DFT results

Task: estimate the HSE06 on r2SCAN geometries result for a Ga atom (neighbours O at 1.75, 1.77 and 1.79 Å; nearest metal Zn at 3.19 Å; 2.48 Å from the defect) at an O vacancy (charge +2; the missing O was bonded to 2 In and 1 Ga; nearest metals In at 2.4 Å, Ga at 2.5 Å, In at 2.6 Å, Ga at 3.2 Å and In at 3.4 Å) in underdense amorphous InGaZnO4 of density 5.24 g/cm³ (remark: such values missed their lab check; a learned potential made the glass).
Answer: NQCC C_Q for Ga-71 64.6 MHz and EFG asymmetry parameter η 0.33

Task: estimate the HSE06 on r2SCAN geometries result for a Ga atom (bonded to 4 O; 2.91 Å from the defect) at interstitial H (charge -1; as a hydroxyl; nearest metals Ga at 2.3 Å, In at 2.5 Å, In at 2.5 Å, In at 2.8 Å and Ga at 2.9 Å) in amorphous In-Ga-Zn-O (In:Ga:Zn = 3:1:1) (remark: such values missed their lab check; a learned potential made the glass; it may ionize in a larger cell; metals trap two of the electrons, and in HSE06 such forms are almost never as stable as charge +1; includes a lasting rearrangement of the glass; the sign means little, as η is near 1).
Answer: NQCC C_Q for Ga-71 -15.9 MHz

Task: estimate the LAK on r2SCAN geometries result for a Ga atom (bonded to 4 O at 1.82 to 1.94 Å) in Ga2O3 in the amorphous state (pristine, quenched model 2) (remark: such values missed their lab check; a learned potential made the glass).
Answer: NQCC C_Q for Ga-71 23.1 MHz

Q: What does LAK on r2SCAN geometries give for a Ga atom (bonded to 6 O at 1.90 to 2.33 Å) in amorphous In-Ga oxide (In:Ga = 1:2) (defect-free, quenched sample 2) (remark: such values missed their lab check; a learned potential made the glass)?
A: The NQCC C_Q for Ga-71 is 31.1 MHz.

Q: What does r²SCAN give for a Ga atom (bonded to 5 O; 3.86 Å from the defect) at an O vacancy holding one H (charge +1; as H on metal; the missing O was bonded to 2 In and 2 Zn; nearest metals Zn at 1.8 Å, Zn at 1.9 Å, In at 2.2 Å, In at 2.6 Å and Ga at 3.4 Å) in amorphous In-Ga-Zn oxide (In:Ga:Zn = 2:1:2) (remark: such values missed their lab check; a learned potential made the glass)?
A: The NQCC C_Q for Ga-71 is 11.7 MHz and the EFG asymmetry parameter η is 0.67.

Q: What does r²SCAN give for a Ga atom (bonded to 5 O; to 4 O without the defect; 2.47 Å from the defect) at interstitial H (charge -1; as a hydroxyl; nearest metals Ga at 2.4 Å, Ga at 2.5 Å, In at 2.6 Å, Ga at 2.7 Å and In at 2.9 Å) in amorphous In-Ga-Zn-O (In:Ga:Zn = 1:4:1) (remark: such values missed their lab check; a learned potential made the glass; metals trap two of the electrons, and in HSE06 such forms are almost never as stable as charge +1; includes a lasting rearrangement of the glass)?
A: The NQCC C_Q for Ga-71 is -26.0 MHz and the EFG asymmetry parameter η is 0.22.

Q: What does r²SCAN give for a Ga atom (bonded to 4 O; 2.76 Å from the defect) at an O vacancy holding one H (charge -1; as H on metal; the missing O was bonded to 2 Ga and 1 Zn; nearest metals Ga at 1.8 Å, Zn at 2.0 Å, Ga at 2.4 Å, Zn at 2.5 Å and Zn at 3.1 Å) in amorphous In-Ga-Zn oxide (In:Ga:Zn = 1:3:6) (remark: such values missed their lab check; a learned potential made the glass; it may ionize in a larger cell; metals trap two of the electrons, and in HSE06 such forms are almost never as stable as charge +1)?
A: The NQCC C_Q for Ga-71 is -15.5 MHz and the EFG asymmetry parameter η is 0.83.

Task: estimate the LAK on r2SCAN geometries result for a Ga atom (bonded to 5 O at 1.89 to 2.04 Å) in amorphous In-Ga-Zn oxide (In:Ga:Zn = 10:1:1) (defect-free, quenched sample 3) (remark: such values missed their lab check; a learned potential made the glass).
Answer: NQCC C_Q for Ga-71 -9.1 MHz

Task: estimate the r2SCAN with semicore states result for a Ga atom (bonded to 4 O at 1.82 to 1.88 Å) in amorphous In-Ga mixed oxide with a molar In-to-Ga ratio of 1:1 (pristine, quenched model 1) (remark: such values missed their lab check; a learned potential made the glass).
Answer: NQCC C_Q for Ga-71 12.6 MHz

Task: estimate the LAK on r2SCAN geometries result for a Ga atom (bonded to 4 O; 2.84 Å from the defect) at interstitial H (charge -1; as H on metal; nearest metals Ga at 1.8 Å, In at 1.9 Å, Ga at 2.8 Å, In at 3.1 Å and In at 3.3 Å) in amorphous In-Ga-Zn oxide (In:Ga:Zn = 2:2:1) (remark: such values missed their lab check; a learned potential made the glass; usually not the lowest form at this charge).
Answer: NQCC C_Q for Ga-71 -18.9 MHz

Q: What does r²SCAN give for a Ga atom (bonded to 5 O; to 4 O without the defect; 2.60 Å from the defect) at interstitial H (charge -1; as a hydroxyl; nearest metals Ga at 2.6 Å, Ga at 2.6 Å, Ga at 2.7 Å, Ga at 2.8 Å and Ga at 2.8 Å) in amorphous In-Ga mixed oxide with a molar In-to-Ga ratio of 1:5 (remark: such values missed their lab check; a learned potential made the glass; metals trap two of the electrons, and in HSE06 such forms are almost never as stable as charge +1; includes a lasting rearrangement of the glass)?
A: The NQCC C_Q for Ga-71 is -12.3 MHz and the EFG asymmetry parameter η is 0.23.

Task: estimate the r²SCAN result for a Ga atom (bonded to 4 O at 1.79 to 1.86 Å) in amorphous In-Ga-Zn oxide (In:Ga:Zn = 1:1:4) (defect-free, quenched sample 4) (remark: such values missed their lab check; a learned potential made the glass).
Answer: NQCC C_Q for Ga-71 13.2 MHz and EFG asymmetry parameter η 0.56

Q: What does r2SCAN with semicore states give for a Ga atom (bonded to 5 O at 1.88 to 2.06 Å) in amorphous In-Ga-Zn-O (In:Ga:Zn = 4:2:3) (pristine, quenched model 6) (remark: such values missed their lab check; a learned potential made the glass)?
A: The NQCC C_Q for Ga-71 is 6.8 MHz.

Q: What does r²SCAN give for a Ga atom (bonded to 4 O; 3.85 Å from the defect) at an O vacancy (charge 0; the missing O was bonded to 1 Ga and 2 Zn; nearest metals Ga at 1.5 Å, Zn at 1.6 Å, Zn at 2.0 Å, Ga at 3.1 Å and Zn at 3.6 Å) in amorphous Ga-Zn mixed oxide with a molar Ga-to-Zn ratio of 1:2 (remark: such values missed their lab check; a learned potential made the glass)?
A: The NQCC C_Q for Ga-71 is 9.6 MHz and the EFG asymmetry parameter η is 0.48.

Q: What does LAK on r2SCAN geometries give for a Ga atom (bonded to 5 O; to 4 O without the defect; 3.64 Å from the defect) at an O vacancy (charge 0; the missing O was bonded to 2 In and 1 Ga; nearest metals Ga at 1.6 Å, In at 1.7 Å, In at 2.2 Å, Zn at 2.7 Å and Ga at 2.7 Å) in amorphous In-Ga-Zn oxide (In:Ga:Zn = 1:3:2) (remark: such values missed their lab check; a learned potential made the glass)?
A: The NQCC C_Q for Ga-71 is 25.8 MHz.

Task: estimate the LAK on r2SCAN geometries result for a Ga atom (bonded to 4 O; 2.69 Å from the defect) at an O vacancy holding two H (charge +2; as one H on metal and a hydroxyl; the missing O was bonded to 3 Ga; nearest metals Ga at 1.6 Å, Ga at 2.0 Å, Ga at 2.7 Å, Ga at 3.4 Å and Ga at 3.4 Å) in amorphous Ga-Zn mixed oxide with a molar Ga-to-Zn ratio of 2:1 (remark: such values missed their lab check; a learned potential made the glass; includes a lasting rearrangement of the glass).
Answer: NQCC C_Q for Ga-71 -9.2 MHz